Calculated properties

Formula; Case; Method; Permanent dipole moment (PDM) [D]
gaseous SiH2(tBu); name: (tert-butyl)dihydridosilicon; ωB97M-V without VV10//ωB97X-D3(BJ); 0.94